## HfO₈Zr₃ in P4̄m2, #115, ε_[001] = -3%, uniaxial
DFT (PBE) results
strain energy per atom: 9.170 meV per atom
σ (uniaxial, tension positive): -8.807 GPa

## C₂SiTi in P3m1, #156, ε_[11̄00] = -2.4%, uniaxial
WC results
remark: doubtful: it includes the strain energy of another functional's geometry
strain energy per atom: 2.645 meV per atom

## orthorhombic tridymite (SiO2) in C2221, -2.4% biaxial strain in the (100) plane
DFT (PBEsol) results
strain energy per atom: 5.640 meV per atom
average of the two in-plane principal stresses (tension taken as positive): -2.067 GPa

## C₅PbSi₄ in R3m, #160, -1.2% equibiaxial strain in (0001)
PET-OMat-S (machine-learned potential) results
strain energy per atom: 4.525 meV per atom
average of the two in-plane principal stresses (tension taken as positive): -5.191 GPa

## O₉Pb₃Ti₂Zr in P4mm, #99, -2% equibiaxial strain in (001)
DFT (PBEsol) results
strain energy per atom: 4.588 meV per atom
average of the two in-plane principal stresses (tension taken as positive): -2.566 GPa

## tin (Sn) in Fm3̄m, #225, +2.4% axial strain along [111] at fixed cross-section
PET-MAD-S 1.6 (machine-learned potential) results
strain energy per atom: 2.606 meV per atom
σ (uniaxial, tension positive): 1.287 GPa

## GeO₈Si₂Sn in C2, #5, -3% equibiaxial strain in (001)
r2SCAN meta-GGA results
strain energy per atom: 3.429 meV per atom
average of the two in-plane principal stresses (tension taken as positive): -1.254 GPa

## AlGaInN₃ in Cm, #8, -1.5% equibiaxial strain in (001)
DFT (PBEsol) results
strain energy per atom: 5.514 meV per atom
average of the two in-plane principal stresses (tension taken as positive): -4.736 GPa

## W3MoS8 in P-6m2, +2.4% shear strain between [0001] and [11-20]
GFN1-xTB (tight binding) results
remark: doubtful: it relaxed to a cell whose proportions differ from the given one's by over 8%
strain energy per atom: 0.320 meV per atom
τ: 0.243 GPa

## Cd₃O₅Zn₂ in R3̄m, #166, +2% axial strain along [0001] at fixed cross-section
r2SCAN meta-GGA results
strain energy per atom: 3.750 meV per atom
σ (uniaxial, tension positive): 5.105 GPa

## Pb5S4Se in R-3m, +1.6% uniaxial strain along [1-100]
MACE-MPA-0 (machine-learned potential) results
strain energy per atom: 1.101 meV per atom
σ (uniaxial, tension positive): 0.802 GPa

## aluminum thiophosphate (AlPS₄) in P4̄2c, #112, under biaxial strain of +3% in the (001) plane, other dimensions fixed
PET-MAD-S 1.6+D3(BJ) (machine-learned potential) results
strain energy per atom: 9.959 meV per atom
average of the two in-plane principal stresses (tension taken as positive): 2.098 GPa

## Ir₃O₈Ti in C2/m, #12, +3.6% axial strain along [010] at fixed cross-section
SevenNet-l3i5 (machine-learned potential) results
strain energy per atom: 19.60 meV per atom
σ (uniaxial, tension positive): 15.92 GPa

## Ge2Sb2Te5 in Cm, +1% uniaxial strain along [001]
MACE-MPA-0 (machine-learned potential) results
strain energy per atom: 0.402 meV per atom
σ (uniaxial, tension positive): 0.390 GPa

## BrFRb₂ in P4/mbm, #127, +1% axial strain along [100] at fixed cross-section
WC results
strain energy per atom: 0.261 meV per atom
σ (uniaxial, tension positive): 0.287 GPa

## Co₉MoTa₂ in R3̄m, #166, +1.6% axial strain along [0001] at fixed cross-section
PET-OMat-S (machine-learned potential) results
strain energy per atom: 3.812 meV per atom
σ (uniaxial, tension positive): 6.298 GPa